DFT results

formula & space group & case & theory & remark & Q (V_Mo mechanism, equilibrium, Mo-rich, from the most stable site) [eV] & activation energy for Mo-vacancy-mediated diffusion at equilibrium under Al-rich conditions, referenced to the most stable site [eV] \\
\hline
Mo$_{3}$Al & Pm$\bar{3}$n & In dissolved, rich limits set by the pure elements or spontaneous vacancies, ignoring other compounds & PBEsol on r²SCAN geometries & the same calculation in r2SCAN missed its lab check; this route is in doubt & 7.51 & 5.92 \\